Task: estimate the DFT-PBEsol result for Nb<sub>Mo</sub> (site 1 of 3) in MoHfN<sub>2</sub> in P312 (site fraction 1/9).
Answer: density of states within about 0.4 eV of the Fermi level 0.307 states/eV per atom

Task: estimate the DFT-HSE06 result for Bi<sub>5</sub>InLa<sub>2</sub> in Cmmm.
Answer: density of states within about 0.4 eV of the Fermi level 0.494 states/eV per atom